First-principles data

* PtCdSn (R$\bar{3}$m): DFT (r2SCAN) net magnetization 0.00 Bohr magnetons per atom
* Hf$_2$Ni$_3$Bi$_3$ (Imm2): DFT (r2SCAN) net magnetization 0.00 Bohr magnetons per atom
* CdAlBr$_4$ (P$\bar{3}$): DFT (LDA) net magnetization 0.00 Bohr magnetons per atom
* Mg$_6$PdPt (P4/mmm): DFT (r2SCAN) net magnetization 0.00 Bohr magnetons per atom